## H-terminated GaP(001)-(2×2), reaction Mg(C5H5)2(g) + H* → MgC5H5* + C5H6(g) (exchange with a surface group; the molecule's C atom bonds to the surface group's H atom, and the rest of the molecule stays on the surface) at a surface P atom, a single H on every dimer, surface cell of 1.18 nm²
transition-state theory on ωB97M-V//r2SCAN+rVV10 results
remark: not checked against measurements
log10 of the rate coefficient in s⁻¹ for crossing the barrier out of the adsorbed state at 400 °C: 5.2
log10 of the rate coefficient in s⁻¹ for crossing the barrier out of the adsorbed state at 550 °C: 6.6
log10 of the rate coefficient in s⁻¹ for crossing the barrier out of the adsorbed state at 700 °C: 7.6

## beta-Si$_3$N$_4$ (P6$_3$/m, No. 176), Ge$_\text{Si}$-Ge$_\text{Si}$ complex, net magnetization 1 μB (q = -1), 0 μB (q = -2), metastable geometry for q = -2
HISS results
remark: one charge is never the lowest (negative U); such barriers missed their lab check, and real ones can be far lower
classical electron capture barrier at charge -1 from the configuration coordinate diagram: 0.09 eV
non-radiative electron-capture barrier by Marcus theory, starting from charge state -1: 0.09 eV